Calculated properties

compound  symmetry  system  functional  result  experiment
InGaAl2Sb4  P1, triclinic  P1 site ordering, fraction of unlike pairs = 54%  r2SCAN  formation energy -0.23 eV per atom  -
WTe$_2$  -  2D sheet  PBEsol  lattice parameter a 3.429 Å; unit-cell parameter b 6.240 Å; mean NN distance 2.728 Å; thickness excluding van der Waals radii 4.157 Å  -
LaYO$_3$  P3m1  20 GPa  PBEsol  static ε$_r$ 15.9  LaYO3 (Pnma): static permittivity = 29 (film, La2O3 and Y2O3 combined 1:1)
SnSi$_2$  I4/mmm  under biaxial strain of -1.5% in the (110) plane  PBEsol  lattice parameter a 3.315 Å; c 10.02 Å; density ρ 5.277 g/cm^3; mean NN distance 2.648 Å; minimum distance from Si to its nearest neighbors 2.493 Å; longest Si–neighbour distance in the first coordination sphere 2.534 Å  -
Na$_3$Ag$_2$F$_5$  Immm  +2% strain along [001], no Poisson relaxation  PBE  strain energy E$_s$ 0.970 meV/atom; uniaxial stress (tension positive) 1.395 GPa  -
GaAlNAs  Pmm2  -  r2SCAN  average DOS within approximately ±0.4 eV of the Fermi level 0.106 states/eV per atom  -
Cd$_4$HgSe$_2$Te$_3$  Imm2  under biaxial strain of +0.5% in the (100) plane  PBEsol  longest Hg–neighbour distance in the first coordination sphere 2.810 Å; perpendicular strain ε$_⊥$ along the (100) normal -0.477 %  -
HfZr$_2$TiO$_8$  P$\bar{4}$m2  -  PET-OMat-S (machine-learned potential)  mean atomic volume 11.1 A^3/atom  -
Zr$_2$Nb$_3$C$_2$N$_3$  I4mm  under biaxial strain of +1.5% in the (100) plane  PBE  mean atomic volume 11.8 A^3/atom  -
CrMoO$_6$  P42$_1$2  -  LDA  wavenumber of the lowest-lying optical phonon at the Brillouin zone centre (negative if imaginary) -595.9 cm-1  -
K2PbSnBr6  P4/mmm  on the lattice of K2PbSnI6  HSE06@PBE  theoretical E$_g$ 2.29 eV  -
Pb$_6$HgZnSe$_8$  P2/m  under biaxial strain of -2.4% in the (001) plane  PBE  theoretical E$_g$ 0.46 eV  -